DFT results

When Pt7Cu5 (P4mm) is calculated with PBEsol, the average DOS within approximately ±0.4 eV of the Fermi level is 1.000 states/eV per atom, the polycrystalline shear modulus in the Voigt-Reuss-Hill approximation is 70.94 GPa, the Young's modulus (Voigt–Reuss–Hill average) is 193.3 GPa, the elastic tensor component C$_{11}$ is 365.7 GPa, the elastic tensor component C$_{12}$ is 160.0 GPa and the elastic tensor component C$_{13}$ is 206.2 GPa.